First-principles data

When CH₃N(CH₃)CH₂CHN(CH₃)CH₃ adsorbed on the (100) facet of NiAl with Al as the terminating layer is calculated with rev-vdW-DF2, the shortest bond from adsorbate N to surface Al is 2.12 Å, the shortest bond from adsorbate C to surface Al is 2.16 Å, the longest C-N bond length within the adsorbate is 1.55 Å and the C-C bond length within the adsorbate is 1.53 Å.
When CpZr(NMe2)3 adsorbed on clean Al(111) (adsorbed without dissociation, 0.91/nm²) is calculated with vdW-DF2 (remark: the slab relaxes otherwise than in r2SCAN+rVV10; partly dissociated, with a bond stretched by over 18%), the shortest bond from adsorbate N to surface Al is 1.95 Å.